indium gallium aluminum nitride In2GaAl5N8 (P3m1), +0.8% biaxial strain in the (0001) plane by HSE06@PBE -> computed smallest direct gap 2.048 eV
indium aluminum oxide InAlO3 (P6_3/mmc), -1% biaxial strain in the (10-10) plane by HSE06@PBE -> computed smallest direct gap 4.169 eV